Computed values

1. ScAuO2 (P63/mmc), +1% biaxial strain in the (0001) plane: GGA-PBEsol cell parameter a 3.245 Å, lattice parameter c 12.05 Å, volumetric mass density 8.276 g/cc, average distance from each atom to its closest neighbor 2.053 Å, smallest first-neighbour distance of gold 2.033 Å, longest Au bond length in the first coordination shell 2.033 Å
2. CaAg3Zn2 (P6/mmm): GGA-PBEsol average volume per atom 18.9 Å^3/atom
3. Li4BaBi2 (R-3m): GGA-PBEsol stiffness matrix element C13 9.22 GPa, stiffness matrix element C33 60.50 GPa, stiffness matrix element C44 15.66 GPa, isotropic Poisson ratio (VRH) 0.195, isotropic aggregate V_P 3.215 km s⁻¹, shear sound speed (polycrystalline) 1.980 km s⁻¹
4. TiAs2S6 (R3), +0.75% biaxial strain in the (0001) plane: r2SCAN+D3(BJ) E_strain 0.710 meV per atom, mean in-plane stress (negative in compression) 0.633 GPa
5. Na2ThAu2Se4 (C2/m): GGA-PBEsol lowest Γ-point phonon frequency excluding acoustic modes (imaginary reported as negative) 29.00 1/cm
6. chalcopyrite ZnSiN2, -1.2% biaxial strain in the (001) plane: PET-OMAD-S (machine-learned potential) average lattice thermal conductivity at 300 K 51.02 W/m-K, phonon thermal conductivity perpendicular to the c-axis at 300 K 50.56 W/m-K, lattice thermal conductivity parallel to c (300 K) 51.93 W/m-K, Tr(κ_L)/3 at 300 K with zero isotopic mass variance 54.12 W/m-K
7. Au2ZnSiTe4 (I-4): LC-ωPBE calculated VBM–CBM gap 5.29 eV
8. BaSrPBr (R3m): r²SCAN calculated VBM–CBM gap 1.91 eV
9. Sc2TiPtN (P4/mmm): GGA-PBEsol density of states within about 0.2 eV of the Fermi energy 0.862 states/eV per atom, VRH shear modulus G 80.05 GPa, polycrystalline Young's modulus (Hill) 206.1 GPa, stiffness matrix element C11 279.5 GPa, stiffness matrix element C12 68.34 GPa, stiffness matrix element C13 109.9 GPa
10. BaLi2Se2 (I4/mmm): MVS (remark: doubtful) electron band mass 0.50 m₀
11. Nb5WC3N3 (P3m1): TPSS average volume per atom 10.8 Å^3/atom
12. Cd2C (Fm-3m): MACE-MPA-0 (machine-learned potential) highest Γ-point phonon frequency of the simulation cell 260.6 1/cm
13. ordered CdPbSe0.5Te1.5 (R3m): GGA-PBEsol calculated VBM–CBM gap 0.77 eV
14. ordered Mg0.5Cd0.25Hg0.25Te (I-4): HSE electron band mass 0.14 m₀
15. Mn2C (Pnnm): HISS (remark: doubtful) density of states within about 0.2 eV of the Fermi energy 0.252 states/eV per atom, electron spin polarization in an energy window around E_F -29.46 %, highest spin moment of any atom 3.297 μ_B
16. Ca3S2Te (P-3m1), -1.5% biaxial strain in the (0001) plane: DD-r2SCANH calculated lowest direct band-gap energy E_dir 3.307 eV